aqueous [RhCl(H2O)5]²⁺, octahedral, singlet by ωB97M-V/SMD//B3LYP-D4 with no outer waters => intrinsic atomic orbital charge on Rh 1.33 e, intrinsic atomic orbital charge on the Cl ligand -0.51 e, mean intrinsic atomic orbital charge per water ligand 0.24 e, intrinsic atomic orbital charge on the most positive H 0.454 e
BOF + F⁺ + 2e⁻ channel in the electron ionization of gas-phase BOF2 by PBE0-D3(BJ)//ωB97X-D3(BJ) (remark: not checked against measurements) => thermochemical threshold energy at 0 K 20.65 eV
Ru(0001), with a quarter layer of O in hcp hollows (2×2), O atom (bonded to C, and to Ru of the surface) of intact adsorbed EtCOOH, coverage 0.99 per nm² by r²SCAN on r²SCAN+rVV10 geometries => Bader charge of O (ground state) -1.21 e, Bader charge of O (with the core hole, counting its charge) -0.74 e, adsorbate's gain of Bader electrons with the core hole (which overstates the charge transfer) 0.51
C2 adsorbed on Si-terminated TaSi2(10-12) by rev-vdW-DF2 (remark: this method missed its lab check) => formation energy (against CH4(g) and H2(g)) 3.28 eV